DFT results

reaction Cu(cyclo[CCHCHCHCH])(P(CH3)3)* → Cu(P(CH3)3)* + cyclo[CCHCHCHCH]* on Cu(111) / harmonic transition-state theory on optB88-vdW//rev-vdW-DF2 (remark: the same calculation in rev-vdW-DF2 missed its lab check on barriers; an adsorbate's ring lies on the surface, and has nearly left its metal) / log10 of the forward rate constant in s⁻¹ (200 °C): 4.5 / log10 of the forward rate constant in s⁻¹ (300 °C): 6.1 / log10 of the forward rate constant in s⁻¹ (400 °C): 7.3
IGZO (P2/m, No. 10), fluorine–fluorine complex (F$_{\mathrm{O}}$–F$_{\mathrm{i}}$), ordered cation arrangement, at the O site with 2 Ga and 2 Zn nearest neighbours, mean distance 1.99 Å, net magnetization 2 μB in charge state +2 and 1 μB in charge state +1, metastable structure in charge state +1 / HISS (remark: such values missed their lab check) / effective phonon energy (charge +2, along the +2/+1 configuration coordinate): 30 meV / relaxation energy (charge +1, from the geometry of charge +2): 1.41 eV / Huang Rhys factor (charge +1, from the geometry of charge +2): 41 / effective phonon energy (charge +1, along the +2/+1 configuration coordinate): 31 meV / emission width at 0 K (electron capture at charge +2): 0.53 eV
a-GeSe$_{2}$, reaction Se-Se + CH3OH → Se-OCH3 + H-Se of one molecule with one Se-Se bond, at one 2.36 Å bond picked for a low transition state, with the attacked Se bonded to 1 Ge and 1 Se, and the leaving Se to 1 Se and 1 Ge at an angle of 101° to the bond / r2SCAN+rVV10 (remark: a learned potential made the glass) / zero-point correction to the energy of the molecule beside the bond before it reacts (relative to the free gas and the empty glass): 0.04 eV / zero-point correction to the reaction energy (from the free gas and the empty glass): -0.06 eV
otherwise adsorbate-free InN(10$\bar{1}$0) surface, reaction SiH3* → SiH2* + H* (decomposition of an adsorbed fragment; the group's H moves to a surface N atom that is two bonds from its site, and its Si atom bonds to a surface In atom that is three or more bonds from its site) at two bonded surface atoms (In-H and N-SiH3), A = 1.61 nm² per surface cell / r2SCAN+rVV10 (remark: not checked against measurements) / reaction energy (to the product, at the best site found): -0.81 eV
a single Au adatom at an A step (with a square microfacet) of Pt(111) / RPBE (remark: the same calculation in r2SCAN+rVV10 missed its lab check on barriers) / hopping barrier on the upper terrace: 0.144 eV / hopping barrier along the step's foot: 0.434 eV / barrier for descending the step by a hop, from its upper edge: 0.139 eV / Ehrlich-Schwoebel barrier by a hop (descent saddle less terrace saddle): -0.238 eV / barrier for descending the step by exchange, from its upper edge: 0.639 eV / Ehrlich-Schwoebel barrier by exchange (descent saddle less terrace saddle): 0.262 eV
ligand redistribution TiBr$_{4}$(g) + TiCl$_{4}$(g) → TiBr$_{3}$Cl(g) + TiBrCl$_{3}$(g) / ωB97X-D3(BJ) / transition-state entropy at 298 K and 1 bar (relative to the separated reactants, singlet path, step 1 of 2): -159.9 J/(mol K) / zero-point contribution to the transition-state enthalpy (relative to the separated reactants, singlet path, step 1 of 2): 1.4 kJ/mol
clean InP(110), surface P atom (bonded to H and 3 In; 0.4 Å below the adsorbate-free surface's top heavy atom) beside the adsorbed product of the step MeOH → OMe* + H* (MeOH dissociates at a bond to H), at a coverage of 0.68/nm² / r2SCAN+rVV10 (remark: the product may have lower forms) / bond length P-H: 1.42 Å / shortest bond length P-In: 2.53 Å / longest bond length P-In: 2.64 Å
hydrogen loss from adsorbed CH$_{3}$CH$_{2}$CHC (CH$_{3}$CH$_{2}$CHC* → CH$_{3}$CHCHC* + H*) on the Mo/Si-terminated (110) slab of tetragonal MoSi$_{2}$ / RPBE//rev-vdW-DF2 (remark: not checked against measurements) / reaction energy (each species adsorbed separately): 0.28 eV
polar orthorhombic (Pca21) ZrO2 with La on 6.25% of the cation sites and Nb on 6.25% of the cation sites, clamped to the polar phase's (001) plane at +2% biaxial strain, in its own lowest orientation, one quasi-random Zr28La2Nb2O64 cell / r2SCAN+rVV10 / mean Bader charge of La: 2.16 e / mean Bader charge of Zr: 2.69 e / mean Bader charge of Nb: 2.86 e / mean Bader charge of O: -1.33 e
P diffusion along the Ir(111)/N-terminated TiN(111) coincidence interface, coincidence-site match of 16:13 surface cells, θ = 13.9°, TiN strain 0.8%, 0.8% / RPBE (remark: the same calculation in r2SCAN missed its lab check; an idealized interface) / migration barrier of the pair of substitutional P and a vacancy on Ir sites (along [-101]): 2.20 eV / migration barrier of the pair of substitutional P and a vacancy on Ir sites (along [1-21]): 2.20 eV / migration barrier of the P interstitial or interstitialcy (along [-101]): 1.37 eV / migration barrier of the P interstitial or interstitialcy (along [1-21]): 1.37 eV
initially bare CoSi2(111), ending in a Si-Co-Si trilayer, after adsorbing 0.9 I per nm², 1.10 nm² cell / rev-vdW-DF2//r2SCAN+rVV10 / work function: 5.09 eV / change in work function from the unmodified surface: -0.21 eV
clean (010) facet of β-Ga$_{2}$O$_{3}$, reaction Ga* + 3 iPrOH(g) → Ga vacancy holding 3 H + Ga(OiPr)3(g) at a top Ga atom (originally bonded to 3 O), surface area of 1.37 nm² per cell / ωB97M-V//r2SCAN+rVV10 (remark: r2SCAN+rVV10 missed its lab check on which materials etch; the surface is metastable, as it has a lower form) / overall reaction energy per atom removed: -2.05 eV
clean rutile TiO$_{2}$(110) slab, ordered monolayer of the carboxylic acid C3H6O2 (R-COOH → RCOO* + H*, R = ethyl, H* on a surface anion) / rev-vdW-DF2 (remark: this kind of calculation missed its lab check; sensitive to the slab's thickness; at one density or more, not every molecule is bonded to the surface; at one density or more, protons moved, so the layer isn't quite the equation's product) / packing density with the lowest energy per molecule (out of 2.61, 3.49 and 5.23): 2.61 molecules/nm²
zinc-blende GaAs (F-43m), C on As's site next to Ga on As's site, charge 0, spin 1/2, about Cs symmetry, nucleus: As with 4 Ga at 2.45 to 2.47 Å, 4.02 Å from the atom with the most spin, mean of 2 alike / DFT-HSE06 (remark: probably depends on the cell's size; the sign means little, as η is near 1) / quadrupole coupling eQVzz/h of ⁷⁵As: 18.9 MHz / field-gradient asymmetry η: 0.92
initially clean asymmetric-dimer Ge(100)-p(2×2) with HCl added to a coverage of 3.1 × 10¹⁴ cm⁻², recoil ejection of GeCl from the surface, whole GeCl group kicked along the outward surface normal, 3 Ge–Ge bonds to the surface, group's Ge atom 2.03 Å below the topmost atom, 1.28 nm² cell, 0 K / DFT-r2SCAN (remark: Bader's method divides the host's own bonds unreliably) / Bader charge of the kicked Ge (before the kick): 0.45 e / mean Bader charge of the Ge bonded to it (before the kick): 0.10 e
C (Fd-3m), O on C's site next to S on C's site, charge +1, spin 1/2, about Cs symmetry, nucleus: C with 3 C at 1.48 to 1.50 Å, with the most spin / PBEsol on HSE06 geometries / isotropic ¹³C hyperfine coupling a: 129 MHz / axial ¹³C hyperfine coupling b (A∥ = a + 2b): 68.9 MHz / net spin on the atom (in its Voronoi cell): 0.586 electrons
monoclinic hafnium oxide, niobium–vacancy complex (Nb$_{\mathrm{Hf}}$–V$_{\mathrm{O}}$), charge 0, spin 1/2, on the O site with 4 Hf at a mean 2.20 Å, about C1 symmetry, nucleus: Hf with 6 O at 2.02 to 2.26 Å, 3.33 Å from the atom with the most spin / DD-PBE0 on HSE06 geometries / net spin on the atom (in its Voronoi cell): -0.003 electrons
a-In–Ga–Zn–O with cation ratio In:Ga:Zn = 1:1:4, Ga atom (bonded to 4 O at 1.83 to 1.88 Å) (the lower in coupling of 2 such), pristine, quenched model 5 / LAK on r2SCAN geometries (remark: such values missed their lab check; a learned potential made the glass) / quadrupole coupling C_Q of ⁷¹Ga: 12.2 MHz
β-Si$_{3}$N$_{4}$(0001) surface terminated with 6.0 NH$_{2}$ and 6.0 NH per nm², gain peak (mostly the antisymmetric N-H stretch of weakly hydrogen-bonded NH2 bonded to Hf and Si) in the infrared difference spectrum (after less before, reacting groups only, field normal to the surface, 20 cm-1 line width) of the step N-HfCl3* + N2H4 → N-HfCl2(NHNH2)* + HCl (earlier: HfCl4 binds at N-H and loses Cl as HCl), in-plane cell area of 1.5 nm² / r2SCAN+rVV10 (remark: such values missed their lab check in r2SCAN+rVV10; the product may have lower forms) / harmonic wavenumber: 3527 cm-1
Nd-substituted wurtzite GaN (33.3% cation-site substitution), σ = 0, monodomain, single SQS configuration, Ga$_{32}$Nd$_{16}$N$_{48}$ / DFT-HSE06 (remark: not checked against measurements) / piezoelectric constant e33: 1.28 C/m² / piezoelectric constant e31: -0.75 C/m² / piezoelectric constant e15: -0.43 C/m² / piezoelectric constant e31,f of a clamped film: -1.37 C/m²
wurtzite GaN co-doped with Li (2.08% of cation sites) and Si (4.17% of cation sites), fully relaxed, one Ga$_{45}$Si$_{2}$LiN$_{48}$ SQS, uniform switching through the layered hexagonal (P6_3/mmc) structure / DFT (LDA) (remark: the same calculation in r2SCAN+rVV10 missed its lab check; real films switch at far lower fields) / intrinsic coercive field from the path's steepest slope (forward): 40.8 MV/cm / intrinsic coercive field from the path's steepest slope (backward): 41.1 MV/cm
zircon (ZrSiO$_{4}$), fluorine–vacancy complex (F$_{\mathrm{O}}$–V$_{\mathrm{O}}$), charge -1, atom: Zr with 6 O at 2.12 to 2.30 Å and 1 F at 2.28 Å, 2.3 Å from the defect / r2SCAN ΔSCF (remark: such values missed their lab check, which had only other elements) / initial-state part of the Zr 3d shift (relative to the perfect crystal): -0.76 eV
dissociation of adsorbed PH$_{2}$ into adsorbed PH and H on the Al/Ru-terminated RuAl(110) surface / optB88-vdW//rev-vdW-DF2 (remark: the same calculation in rev-vdW-DF2 missed its lab check; the saddle is mainly another motion than the bond's breaking) / activation barrier from the adsorbed reactant: 0.45 eV
elementary step CH$_{2}$CCHCCH* + * → CHCCHCCH* + H* on Ir(100) / harmonic transition-state theory on optB88-vdW//rev-vdW-DF2 (remark: the same calculation in rev-vdW-DF2 missed its lab check on barriers) / log10 of the forward rate constant in s⁻¹ (200 °C): 6.7 / log10 of the forward rate constant in s⁻¹ (300 °C): 7.8 / log10 of the forward rate constant in s⁻¹ (400 °C): 8.6 / log10 of the backward rate constant in s⁻¹ (300 °C, per site at unit coverages): 6.9 / log10 of the reaction probability per collision from the gas (300 °C): 0.0